Within DFT-HSE06, hafnium-site aluminum paired with hafnium-site tungsten in monoclinic hafnium oxide (charge -1, spin 1, about C1 symmetry, nucleus: Hf with 7 O at 2.03 to 2.27 Å, 3.3 Å from the atom with the most spin) (remark: hardly checked against measurements for such a metal; the isotropic part lacks core polarization) is found to have a principal component of A(¹⁷⁷Hf) with the smallest absolute value of 4.44 MHz, a principal component of A(¹⁷⁷Hf) with the second-largest magnitude of 4.70 MHz and a largest-magnitude principal value of the ¹⁷⁷Hf hyperfine tensor of 5.26 MHz.
the decomposition of adsorbed HI to H and I adatoms on Si-terminated tetragonal-phase WSi₂(112) already carrying 14.5 F adatoms per square nanometer (1.24 nm² cell) was studied in rev-vdW-DF2 (remark: this method missed its lab check on clean surfaces' barriers; the layer has a lower arrangement that the search missed; the surface itself rearranges; counts from the reactant's rearranged layer; the top may be too high, as its layer is in a higher form than the reactant's; may include a further rebuilding of the surface), where its energy of the activated complex relative to the reactant in the gas phase equals 0.36 eV and its transition-state energy relative to that on the clean surface, both referenced to the gas phase equals 0.70 eV.
Within ωB97M-V/SMD//B3LYP-D4 with no outer waters, [Cu(NH₃)₅(H₂O)]³⁺ in aqueous solution (octahedral, triplet) is found to have a net atomic charge of copper from intrinsic atomic orbitals of 1.63 e, a mean IAO charge per ammine ligand of 0.25 e, a sum of IAO atomic charges over the coordinated water molecule of 0.12 e, a net atomic charge of the most positive H from IAO population analysis of 0.442 e and an electron spin population at the copper centre of 0.97.
gaseous W(O)Et4⁻ (doublet, anion of: tetraethyloxotungsten) was studied in ωB97X-D3(BJ), where its Hirshfeld charge of the tungsten atom equals 0.53 e, its Hirshfeld charge of the oxygen atom equals -0.41 e, its least positive Hirshfeld charge on one ethyl ligand equals -0.29 e, its most positive Hirshfeld charge on one ethyl ligand equals -0.28 e, its Hirshfeld spin on W equals 0.87 and its Hirshfeld spin on O equals -0.02.
the W_Hf–V_S complex in free-standing monolayer 1T-HfS₂ was studied in r2SCAN+rVV10 (remark: depends on the cell's size; not checked against measurements), where its formation energy when neutral (from bcc W, hcp Hf and α-S) equals 7.66 eV.
Within DFT-r2SCAN, an O atom (bonded to 1 In and 2 Ga; 2.65 Å from the defect) at an O vacancy holding one H (charge -1; as H on metal; the missing O was bonded to 3 In and 1 Ga; nearest metals In at 1.6 Å, Ga at 1.7 Å, In at 2.4 Å, In at 2.4 Å and Ga at 3.6 Å) in a-In-Ga-O (cation ratio In:Ga = 1:1) (remark: such values missed their lab check; a learned potential made the glass; metals trap two of the electrons, and in HSE06 such forms are almost never as stable as charge +1) is found to have a C_Q (e²qQ/h) of ¹⁷O of 5.02 MHz and a quadrupole asymmetry parameter η of 0.71.
Si–N bond scission by aqueous HF/HCl in the SiN_x model cluster Si(NHSiH₃)(OH)₂-NHSiH₃ (3 further explicit waters, etchant at 1 mol/L, its parts already together, associative path) was studied in LC-ωPBE-D3(BJ)/SMD//B3LYP-D4 (remark: this method missed its lab check; the change with temperature is unreliable; ωB97M-V's Si-N barriers are far below those from measured etch rates), where its log10 of the Eyring rate constant per bond (s⁻¹) at 80 °C and 1 M preassociated etchant equals 7.6.
An O atom (bonded to 3 In and 1 Ga; 3.64 Å from the defect) at interstitial H (charge -1; as H on metal; nearest metals Ga at 1.7 Å, In at 2.0 Å, Ga at 2.6 Å, In at 3.6 Å and Ga at 3.7 Å) in amorphous In-Ga oxide (In:Ga = 3:1) was studied in HSE06 on r2SCAN geometries (remark: such values missed their lab check; a learned potential made the glass; usually not the lowest form at this charge), where its C_Q (e²qQ/h) of ¹⁷O equals 1.69 MHz.
The etch step *Al + *OH + HF(g) + HF(g) → *Al-F + HF(g) + H2O(g) (HF turning OH into H2O, with a second HF as the proton's relay) on α-Al₂O₃(0001) hydroxylated to a bridging OH coverage of 15.3 nm⁻² (1.37 nm² cell) was studied in HSE06-D3(BJ)//r2SCAN+rVV10 (remark: not checked against measurements; a barrierless path may exist; a higher saddle may lie on the way; a lower path may exist; a surface atom is also pulled from its site; the saddle covers only a later part of the step; the saddle covers only part of the step), where its energy barrier of the back reaction from the adsorbed products equals 0.55 eV.
Within RPBE at r2SCAN's lattice, O on N's site next to interstitial F in wurtzite GaN (P63mc) (charge 0, Cs symmetry) is found to have a shortest O–Ga bond length at the defect (72-site supercell, single k-point) of 1.880 Å and a shortest F–Ga bond length at the defect (72-site supercell, single k-point) of 1.948 Å.
Within HSE06 on r2SCAN geometries, a Ga atom (bonded to 4 O; 2.96 Å from the defect) at interstitial H (charge -1; as a hydroxyl; nearest metals Zn at 2.5 Å, Ga at 2.5 Å, Zn at 2.6 Å, Ga at 2.7 Å and Zn at 2.8 Å) in a-Ga-Zn-O (cation ratio Ga:Zn = 1:2) (remark: such values missed their lab check; a learned potential made the glass; it may ionize in a larger cell; metals trap two of the electrons, and in HSE06 such forms are almost never as stable as charge +1) is found to have a ⁷¹Ga C_Q of 7.7 MHz.
Within BEEF-vdW on rev-vdW-DF2 geometries, an ordered monolayer of the alcohol C12H26O (R-OH → RO* + ½ H2, R = dodecyl) on bare Co(0001) surface (4.76 molecules per nm², 1 per cell) (remark: not checked against measurements) is found to have a SAM formation energy per molecule vs the unfunctionalized surface and gas-phase precursor (negative if exothermic) of -1.14 eV and a bare-surface work function Φ_0 of 5.14 eV.